DFT results

Calculations on the Ge-O pair (Ge$_{\mathrm{Si}}$–O$_{\mathrm{C}}$) in 4H-silicon carbide (4H polytype, charge +1, spin 1/2, on the hexagonal site of C and the quasi-cubic site of Si, about Cs symmetry, nucleus: Si with 4 C at 1.87 to 1.89 Å, 2.96 Å from the atom with the most spin, mean of 2 alike) with PBEsol on HSE06 geometries yield a Voronoi atomic spin population ρ of 0.025 electrons.